Calculated properties

When a pair of neutral He and Sb atoms in vacuum (lowest-energy state found, with respect to the isolated atoms) is calculated with scalar-relativistic LDA (remark: not checked against measurements), the interatomic potential at 1.4 Å is 4.277 eV, the interatomic potential at 1.5 Å is 3.052 eV, the interatomic potential at 1.6 Å is 2.291 eV, the interatomic potential at 1.8 Å is 1.536 eV, the interatomic potential at 2 Å is 1.132 eV and the interatomic potential at 2.2 Å is 0.603 eV.
When anion dissociation (RhOI<sub>2</sub>⁻ → RhOI + I⁻, gas phase) is calculated with ωB97M-V//ωB97X-D3(BJ) (remark: not checked against measurements; unsure, as CCSD(T) disagrees), the energy change on dissociation at 0 K is 2.41 eV.
We ran r2SCAN+rVV10 on Pt ad-cluster of 2 atoms on Mo(110) (most stable three-dimensional or standing geometry) and found that its shortest Pt-Pt distance in the cluster is 2.33 Å, its minimum distance to surface Mo atoms is 2.49 Å, its cluster net charge from Bader analysis is -1.04 e, its net Hirshfeld spin moment of the cluster is 0.0 μB and its adhesion energy of the cluster to the support, without cluster relaxation energy (positive = attractive) is 5.93 eV.
When transfer of C<sub>6</sub>H<sub>6</sub> from adsorbed Ru(C<sub>6</sub>H<sub>6</sub>) to the Ru(10-11) surface, leaving a Ru adatom is calculated with rev-vdW-DF2 (remark: this method missed its lab check; an earlier saddle may be higher), the reaction barrier measured from the adsorbed reactant is 0.18 eV.
When O at the P position in zincblende boron phosphide (space group F-43m) (defect charge -1, O in a relaxed off-site position, scattering by free carriers excluded) is calculated with HSE06 (partly with r2SCAN force constants) + T-matrix and Boltzmann transport (remark: the same calculation in r2SCAN missed its lab check on dopants that give free carriers; from a small supercell, whose images affect the defect strongly), the critical defect density n<sub>c</sub> for a 10% loss of lattice thermal conductivity (LTC) at room temperature is 1.6e+18 cm^-3 and the critical defect density n<sub>c</sub> for a 50% loss of lattice thermal conductivity (LTC) at room temperature is 2.7e+19 cm^-3.
When an O atom (bonded to 4 Zn at 1.87 to 2.40 Å) in a-In-Zn-O (cation ratio In:Zn = 1:3) (non-defective cell, melt-quench realization 2) is calculated with LAK on r2SCAN geometries (remark: such values missed their lab check; a learned potential made the glass), the NQCC C_Q for ¹⁷O is 1.65 MHz.
We ran PBEsol on a vacancy–Zr defect pair (Vac<sub>Ga</sub>–Zr<sub>Ga</sub>) in zincblende gallium arsenide (space group F-43m) (in the energetically most favorable arrangement on its migration route) (remark: a rival form or path lies close; the same calculation in r2SCAN missed its lab check) and found that its P<sub>min</sub> (q = -2, E<sub>F</sub> at VBM), lowest principal value of the elastic dipole tensor P<sub>ij</sub> (P > 0 for expansion) is -9.3 eV, its P<sub>2</sub> (principal elastic dipole components ordered P<sub>1</sub> ≤ P<sub>2</sub> ≤ P<sub>3</sub>, positive = expansive), q = -2, E<sub>F</sub> = E<sub>VBM</sub> is -5.7 eV and its largest principal value of the elastic dipole tensor in charge state -2 with the Fermi level at the VBM (positive for lattice expansion) is -5.2 eV.
We ran binary-encounter-Bethe (BEB) theory on Hartree-Fock orbitals with an ωB97M-V threshold on gaseous CF2Br2 (name: dibromodifluoromethane) (remark: not checked against measurements) and found that its total electron ionization cross section at 100 eV is 10.1 Å², its total electron ionization cross section at 200 eV is 8.28 Å², its total electron ionization cross section at 500 eV is 5.01 Å² and its total electron ionization cross section at 1000 eV is 3.08 Å².
When an O atom (bonded to Mo) of intact adsorbed MoO2Cl2 on clean m-HfO<sub>2</sub>(001) (surface coverage 0.95 nm⁻²) is calculated with r2SCAN on r2SCAN+rVV10 geometries (remark: the surface is metastable, as it has a lower form; partly dissociated, with a bond stretched by over 18%; at best metastable, as a reacted form is lower; a bond of the surface opens), the O Bader charge (ground state) is -0.71 e, the O Bader charge (core-hole state, incl. hole charge) is -0.48 e and the adsorbate Bader electron gain in the core-hole state (overstates charge transfer) is 0.36.
When the splitting of a free CFBr molecule into neutral CF and Br fragments is calculated with PBE0-D3(BJ)//ωB97X-D3(BJ) (remark: not checked against measurements), the bond cleavage energy at 0 K is 2.76 eV.
When a Ga atom (bonded to 4 O at 1.85 to 1.90 Å) in a-In-Ga-O (cation ratio In:Ga = 1:1) (non-defective cell, melt-quench realization 1) is calculated with HSE06 on r2SCAN geometries (remark: such values missed their lab check; a learned potential made the glass), the ⁷¹Ga quadrupole coupling C_Q (eQV_zz/h) is -15.8 MHz.
When a Cl atom (bonded to Mo, and to Ru of the surface) of intact adsorbed MoO2Cl2 on bare RuAl(110) (coverage 1.00 per nm²) is calculated with RPBE ΔSCF on r2SCAN+rVV10 geometries (remark: not checked against measurements; partly dissociated, with a bond stretched by over 18%; at best metastable, as a reacted form is lower), the Cl 2p3/2 XPS chemical shift referenced to Cl bonded to Mo in the free MoO<sub>2</sub>Cl<sub>2</sub> molecule after addition of the adsorbate-free surface's work function is -2.90 eV.
When aqueous-phase Si–N bond cleavage by H2O in the silicon nitride model cluster Si(NH<sub>2</sub>)<sub>2</sub>(OH)-N(SiH<sub>3</sub>)<sub>2</sub> (pure water, 3 explicit water molecules added, via the associative pathway) is calculated with PBE0-D3(BJ)/SMD//B3LYP-D4 (remark: this method missed its lab check; probably overstates the barrier, as another protonated group would leave first; ωB97M-V's Si-N barriers are far below those from measured etch rates), the overall free-energy barrier ΔG‡ (25 °C, largest climb from the reactants or any earlier minimum, even an off-pathway one) is 73.1 kJ mol⁻¹ and the log10 of the reaction rate per bond in 1/s from the Eyring equation for pure water at 25 °C is 0.0.
We ran r2SCAN+rVV10 on scandium-doped wurtzite AlN (33.3% of cation sites) (biaxially strained (+1%) (0001) film, single Al<sub>32</sub>Sc<sub>16</sub>N<sub>48</sub> SQS, coherent polarization reversal through the layered hexagonal phase) (remark: not checked against measurements) and found that its ΔE<sub>sw</sub> (switching barrier) is 166.7 meV per formula unit and its energy of the switched state referenced to the as-built state, dopants staying on the same sites is 1.3 meV per formula unit.
When the reaction AsH<sub>2</sub>I(g) + e⁻ → AsH<sub>2</sub>⁺(g) + I(g) + 2e⁻ is calculated with r2SCAN-D4//ωB97X-D3(BJ) (remark: not checked against measurements), the E<sub>th</sub> (thermochemical, 0 K) is 11.71 eV.
We ran HSE06 on r2SCAN geometries on a Zn atom (bonded to 4 O; to 5 O without the defect; 3.15 Å from the defect) at interstitial H (charge -1; as a hydroxyl; nearest metals Zn at 2.5 Å, Zn at 2.6 Å, Zn at 2.7 Å, Ga at 2.8 Å and Ga at 2.8 Å) in amorphous In-Ga-Zn oxide (In:Ga:Zn = 1:3:6) (remark: such values missed their lab check; a learned potential made the glass; metals trap two of the electrons, and in HSE06 such forms are almost never as stable as charge +1) and found that its C_Q(⁶⁷Zn) is -16.7 MHz.
When P21/c HfO<sub>2</sub> co-doped with 3.12% Al and 3.12% Gd on the cation sublattice, charge-compensated by vacancies on 1.56% of O sites (fully relaxed, single Hf<sub>30</sub>AlGdO<sub>63</sub> SQS) is calculated with r2SCAN+rVV10 (remark: not checked against measurements), the relative energy with respect to the ferroelectric Pca2_1 phase is -43.1 meV per formula unit.
We ran r2SCAN+rVV10 on trivalent Si center back-bonded to two Si atoms and one O atom near the Si(001)/Al<sub>2</sub>O<sub>3</sub> interface (0.6 Å into the Si from interface 1, the upper (001) face of Si against Al2O3, total charge 0, reaction: Si• + NH3 → Si-NH2 + H) (remark: one path at one site in one model; the bonds that change differ from those named; the released atom ends up bonded, not free; not checked against measurements) and found that its reverse barrier is 0.26 eV.
We ran detailed balance with unit sticking on rev-vdW-DF2 on CH<sub>2</sub>NH surface species on a NbSi<sub>2</sub>(10-12) slab with silicon termination (remark: this method missed its lab check on binding energies) and found that its log10 of the desorption rate constant in s⁻¹ at 200 °C is -1.7, its log10 of the desorption rate constant in s⁻¹ at 300 °C is 1.7 and its log10 of the desorption rate constant in s⁻¹ at 400 °C is 4.1.
When a W substitutional in aluminum (space group Fm-3m) (108 atoms in the defect-free supercell) is calculated with r2SCAN, the atomic magnetic moment of tungsten is 0.00 μB.
We ran ωB97M-V/SMD//B3LYP-D4 on the first intermediate in the aqueous cleavage of the Si-N bond of Si(NH2)2F-NHSiH3 (a cluster model of silicon nitride) by OH⁻ (1 further explicit water, etchant at 1 mol/L, associative path; at this point: adduct) and found that its Wiberg bond index (WBI) for the Si-N bond to the departing group is 0.69, its intrinsic atomic orbital partial charge on the central silicon atom is 1.78 e, its net atomic charge of the leaving N from IAO population analysis is -1.19 e and its new-bond Si–O Wiberg index is 0.56.
We ran HSE06 on Cr at the B position in boron nitride (space group F-43m) (lowest formation energy configuration for each q) (remark: not checked against measurements) and found that its formation enthalpy change ΔH<sub>f</sub> of the defect (q = +1, E<sub>F</sub> = E<sub>VBM</sub>) at -1.5% hydrostatic volumetric strain is 356 meV, its formation enthalpy change ΔH<sub>f</sub> of the defect (q = +1, E<sub>F</sub> = E<sub>VBM</sub>) at +1.5% hydrostatic volumetric strain is -345 meV, its change in defect formation energy at -2% biaxial strain in the (001) plane, most favorable orientation, charge state +1, Fermi level at the VBM is 837 meV, its change in defect formation energy at +2% biaxial strain in the (001) plane, most favorable orientation, charge state +1, Fermi level at the VBM is -541 meV, its ΔE<sub>form</sub> (-1% strain, uniaxial stress ∥ [110], q = +1, E<sub>F</sub> at VBM, most stable orientation) is 234 meV and its ΔE<sub>form</sub> (+1% strain, uniaxial stress ∥ [110], q = +1, E<sub>F</sub> at VBM, most stable orientation) is -139 meV.
We ran PBE0-D3(BJ) on the gas-phase reaction Ga(OEt) → Ga + OEt (remark: not checked against measurements) and found that its BDE at 298 K is 377.3 kJ mol⁻¹ and its reaction entropy ΔS<sub>r</sub> (298 K, 1 bar) is 125 J/(mol K).
When the reaction [C4H10N]* + HfCl4 → Cl* + [C4H10N]HfCl3 at a full inhibitor layer of butylamine (bound by BuNH2 → C4H10N* + ½ H2; 6.1 per nm²), less one molecule per cell, on bare copper(111) (lateral cell area 1.48 nm², under 10 Pa of gas) is calculated with transition-state theory on r2SCAN+rVV10 (remark: not checked against measurements; with estimated vibrations), the Arrhenius-form activation energy for release of the gaseous product from the surface at 250 °C is 0.72 eV, the log10 of the pre-exponential factor for product desorption in s⁻¹ at 250 °C is 18.9 and the log10(k<sub>des</sub>/s⁻¹) of the gaseous product at 250 °C is 11.9.